1. atomic O adsorbed on Rh(211) precovered with 5.6 O per nm², 1.78 nm² cell: RPBE//rev-vdW-DF2 (remark: the same calculation in rev-vdW-DF2 missed its lab check on clean surfaces; the layer rearranges into a higher form than its reference, and a lower one may exist; the clean surface's cell may differ in width) ΔE_ads relative to the clean surface (positive = weaker adsorption) 0.88 eV